wurtzite CdSe in P63mc, -1% biaxial strain in the (10-10) plane | PBEsol on HSE06 bands+SOC | electron mobility at 300 K (mean over directions) 734.6 cm²/(V s) | electron mobility at 300 K (in the strained plane, on average) 729.1 cm²/(V s) | electron mobility at 300 K (normal to the strained plane) 745.5 cm²/(V s) | hole mobility at 300 K (mean over directions) 44.25 cm²/(V s) | hole mobility at 300 K (in the strained plane, on average) 50.04 cm²/(V s) | hole mobility at 300 K (normal to the strained plane) 32.67 cm²/(V s); vs measured: unstrained CdSe (P63mc): hole mobility = 50 cm²/(V s) (300 K); unstrained CdSe (hexagonal (α), P63mc): electron mobility = 650 cm²/(V s)
SiSn in Imm2, No. 44 | PBEsol on HSE06 bands+SOC | electron mobility at 300 K (mean over directions) 3228 cm²/(V s) | hole mobility at 300 K (mean over directions) 3080 cm²/(V s)